Calculated properties

## reaction Ru(Me-amd)2(CO)2* → Ru(Me-amd)(CO)2* + Me-amd* on Ru(0001) precovered with 5.0 O per nm², 1.59 nm² cell, Me-amd: N,N'-dimethylacetamidinate
RPBE//rev-vdW-DF2 results
energy of the transition state relative to the gas-phase reactant: 0.76 eV

## reaction (CH3)2NNH2* → N(CH3)2* + NH2* on Rh(111) precovered with 2.5 Me-amd per nm², 1.57 nm² cell, Me-amd: N,N'-dimethylacetamidinate
RPBE//rev-vdW-DF2 results
remark: the clean surface's cell may differ in width
energy of the transition state less that on the clean surface, both relative to the gas: 1.54 eV

## gas-phase ion-pair formation e⁻ + SiF(NMe2)2 → Si(NMe2)2⁺ + F⁻ + e⁻
CCSD(T)//ωB97X-D3(BJ) results
remark: not checked against measurements
thermochemical threshold energy at 0 K: 8.82 eV

## interstitial O near the Si(001)/Si4O5N2 interface, 2.7 Å into the amorphous Si4O5N2 from interface 1, bonded to 1 N + 1 Si at charge 0, bonded to 2 Si at charge -2, Fermi level at the VBM of Si, against O2 molecules
DFT (r2SCAN) results
remark: one site in one model; not converged with the cell's size; not checked against measurements
formation energy (charge -1): 0.05 eV

## gaseous Cu(Me-amd)2, name: bis(N,N'-dimethylacetamidinato)copper
G0W0@ωB97X-D3(BJ)//ωB97X-D3(BJ) results
remark: not checked against measurements
binding energy of occupied level 25 (counted from the highest, with levels of like energy grouped): 13.8 eV
binding energy of occupied level 26 (counted from the highest, with levels of like energy grouped): 14.1 eV
binding energy of occupied level 27 (counted from the highest, with levels of like energy grouped): 14.4 eV
binding energy of occupied level 28 (counted from the highest, with levels of like energy grouped): 14.4 eV
binding energy of occupied level 29 (counted from the highest, with levels of like energy grouped): 15.3 eV
binding energy of occupied level 30 (counted from the highest, with levels of like energy grouped): 15.3 eV

## P21/c monoclinic phase of HfO2 with Sc dopants at 6.25% of cation sites and charge-neutralizing O vacancies at 1.56% of sites, lattice-matched to the polar phase's (111) plane under -3% biaxial strain, own minimum-energy orientation, cation disorder from a single Hf30Sc2O63 SQS
HSE06 on r2SCAN+rVV10 geometries results
remark: not checked against measurements; the monoclinic phase is strongly distorted
highest filled level relative to the polar Pca21 film's (aligned at the anions): -0.05 eV
lowest empty level relative to the polar Pca21 film's (aligned at the anions): 0.40 eV

## Mg on W's site in amorphous W64B20N16, mean over sites
RPBE on r2SCAN geometries results
remark: not checked against measurements; a learned potential made the glass
substitution energy (against bulk Mg and bulk W): 0.84 eV

## reaction Ir(cod)(Cp)* → Ir(cod)* + (Cp)* on Ir(111) precovered with 1.2 (Cp) per nm², 1.61 nm² cell, cod: 1,5-cyclooctadiene
r2SCAN+rVV10//rev-vdW-DF2 results
remark: the same calculation in rev-vdW-DF2 missed its lab check on clean surfaces' barriers; DFT didn't follow the whole path
activation barrier from the adsorbed reactant: 1.16 eV